Crystal  Theory  Remark  log10 of the forward rate constant in s⁻¹ at 200 °C, per site at unit coverages  log10 of the forward rate constant in s⁻¹ at 300 °C, per site at unit coverages  log10 of the forward rate constant in s⁻¹ at 400 °C, per site at unit coverages  log10 of the reverse rate coefficient in s⁻¹ per surface site at 300 °C, for unit coverages of the reacting species
surface reaction C₂H₅(ads) + O(ads) → C₂H₄(ads) + OH(ads) on Rh(211)  harmonic transition-state theory on rev-vdW-DF2  this method missed its lab check on barriers  1.4  3.3  4.7  -1.0